{"compound": "SrMnZr₇O₁₆", "space_group": "No. 1", "method": "r²SCAN0", "E_form [eV atom⁻¹]": -3.6}
{"compound": "wurtzite CdSe", "space_group": "P63mc", "method": "HSE06+D3", "magnetic moment [μ_B/atom]": 0.0}
{"compound": "MgSnAsP", "space_group": "No. 24", "method": "DD-RSH-CAM", "computed fundamental gap at the DD-RSH-CAM level [eV]": 2.05}
{"compound": "BaZn₁₁", "space_group": "No. 141", "method": "DFT (r2SCAN)", "density ρ [g/cm3]": 7.19, "formation energy with respect to competing phases [meV per atom]": 29, "cohesive energy per atom [eV atom⁻¹]": 1.71, "total DOS at the Fermi energy [per eV per atom]": 0.18}
{"compound": "ZnTe", "space_group": "No. 180", "system": "hydrogen interstitial defect (Hᵢ)", "method": "r²SCAN+rVV10, against HSE06's band edges", "EC − ED [eV]": 0.54, "defect acceptor level above the valence band edge [eV]": 0.90, "depth ΔE of the deepest defect level from the closer of Ec and Ev [eV]": 0.54}
{"compound": "MgTi₅N₆", "space_group": "No. 12", "system": "neutral nitrogen vacancy defect (Vac_N), N-rich", "method": "DFT (r2SCAN)", "E_form [eV]": 3.4}
{"compound": "AsTeSe₄", "space_group": "No. 12", "system": "(201) surface", "method": "r²SCAN+D4", "remark": "perhaps lowered by a distortion", "surface energy σ [J/m^2]": 0.2}
{"compound": "Ca₂Zn(PO₄)₂", "space_group": "No. 2", "method": "DFT (r2SCAN)", "E_form [eV atom⁻¹]": -2.8}
{"compound": "Y₂CH₂", "space_group": "No. 164", "method": "r²SCAN+rVV10", "magnetic moment [μ_B/atom]": 0.0}
{"compound": "Th3Ni3Sb4", "space_group": "I-43d", "system": "(100) surface, no spin", "method": "r²SCAN+rVV10", "remark": "may be polar", "surface energy σ [J/m^2]": 1.7}
{"compound": "low-temperature tetragonal La₂NiO₄", "method": "r²SCAN+U", "bulk elastic modulus [GPa]": 137}
{"compound": "half-Heusler MnNiSb", "space_group": "F-43m", "method": "DFT (r2SCAN)", "magnetic moment [μ_B/atom]": 1.4, "measured": "saturation moment per atom = 1.3 μB (half-Heusler, approximate value)"}
{"compound": "KNaGeO₃", "space_group": "No. 33", "method": "hybrid DFT (HSE06)", "computed lowest direct bandgap [eV]": 5.01, "computed Eg (with SOC) [eV]": 5.01}
{"compound": "Sr₆ZrO₈", "space_group": "No. 225", "method": "r²SCAN, an upper bound", "ferroelectric double-well depth [meV per atom]": 0.0, "energy barrier for polarization reversal [meV per atom]": 0.0}
{"compound": "dolomite-type BaTi(BO3)2", "space_group": "R-3", "method": "hybrid DFT (HSE06)", "computed band gap [eV]": 4.3}
{"compound": "stannite-type Cu₂CdSnSe₄", "method": "r²SCAN+rVV10", "elongation of the Wulff shape": 1, "equilibrium crystal shape (ECS) flatness": 1.378, "percentage area of the main crystallographic form in the equilibrium habit [%]": 25, "surface energy weighted by Wulff facet area fractions [J/m^2]": 0.54, "5 nm particle formation energy [eV atom⁻¹]": -0.330, "sphericity of the equilibrium crystal shape": 0.94}
{"compound": "hexagonal HfB₂", "system": "(101̄2) surface", "method": "DFT (r2SCAN)", "surface energy σ [J/m^2]": 3.6}
{"compound": "φ-AgIn2", "space_group": "I4/mcm", "method": "DFT (r2SCAN)", "bulk elastic modulus [GPa]": 61}
{"compound": "RbAu₂In₅", "space_group": "No. 71", "method": "DFT (r2SCAN)", "cell volume per atom [Å³/atom]": 26}
{"compound": "Ca3Al2N4", "space_group": "C2/c", "method": "r²SCAN+rVV10", "shear modulus [GPa]": 78, "modulus of elasticity [GPa]": 193}
{"compound": "Al₂CS", "space_group": "No. 122", "system": "copper incorporated on the aluminum sublattice (Cu_Al)", "method": "r²SCAN, against HSE06's band edges", "EC − ED [eV]": 2.03, "defect acceptor level above the valence band edge [eV]": 1.37, "depth ΔE of the deepest defect level from the closer of Ec and Ev [eV]": 1.15, "defect emission peak energy [eV]": 1.12, "classical carrier capture barrier ΔEb [eV]": 1.22}
{"compound": "perovskite MnVO₃", "system": "(100) surface", "method": "r²SCAN+U", "energy of adsorption Ead of H bound to an anion [eV]": -0.72}
{"compound": "Ca₂Al₇", "space_group": "No. 166", "system": "(112̄6) surface", "method": "DFT (LDA)", "surface energy σ [J/m^2]": 1.0}
{"compound": "TiPt₂Cu", "space_group": "No. 139", "system": "(110) surface", "method": "DFT (r2SCAN)", "WF [eV]": 4.5}
{"compound": "Na₂SnSe₃", "space_group": "No. 14", "method": "HSE06+D3", "E_form [eV atom⁻¹]": -0.9}
{"compound": "Ag₂ZrBr₆", "space_group": "No. 148", "method": "r²SCAN+rVV10", "cell volume per atom [Å³/atom]": 28}
{"compound": "Y2OS2", "space_group": "P21/c", "method": "a fit to the RPA's screening (on r²SCAN's bands)", "range-separation parameter [Å⁻¹]": 1.34}
{"compound": "Sr2NiNbO6", "space_group": "I4/m", "method": "DFT (r2SCAN)", "shear modulus [GPa]": 67, "modulus of elasticity [GPa]": 177}
{"compound": "Rb₇Na₄PbCe₄F₂₄", "space_group": "No. 3", "method": "r²SCAN+U", "cell volume per atom [Å³/atom]": 18}
{"compound": "perovskite HoCrO₃", "method": "r²SCAN+U", "density ρ [g/cm3]": 8.13, "formation energy with respect to competing phases [meV per atom]": -58}
{"compound": "C49 ZrSi₂", "system": "isolated Fe impurity", "method": "DFT (r2SCAN)", "solution enthalpy ΔH_sol of iron [eV]": 0.96, "solution energy of Fe referenced to its chemical potential at saturation [eV]": 1.79, "Fe solute misfit volume ΔV [Å³]": 0.4}
{"compound": "DyPtBi", "space_group": "No. 216", "method": "DFT (r2SCAN)", "density ρ [g/cm3]": 12.59, "formation energy with respect to competing phases [meV per atom]": -183, "total DOS at the Fermi energy [per eV per atom]": 0.01}